GGA-PBEsol gives the band of the O-H stretch of hydrogen-bonded OH bonded to Si (the lower in wavenumber of 2 such; one mode per cell) at the reacting site after the step O-H* + SiMe3(NMe2) → O-SiMe3* + HNMe2 on α-quartz SiO2(0001) with 9.7 geminal silanols per nm² (1.4 nm² cell) (remark: the product may have lower forms) an average length of the bonds undergoing the stretching vibration of 1.009 Å.